DFT results

DFT (PBEsol) gives MgZn5Se3Te3 (space group P3m1) (on the lattice of CdZn5Se3Te3) a calculated E$_{gap}$ of 0.59 eV.